Simulation summary

Within HSEsol, FrCs3I4 in Cmmm is found to have a computed band-gap energy of 4.77 eV.
Sn$_3$TiS$_4$Se$_4$ in P3m1, no. 156 was studied in HSE06+D3(BJ) (remark: doubtful), where its directional harmonic mean hole mass ⟨1/m$_h$*⟩⁻¹ equals 0.518 m0.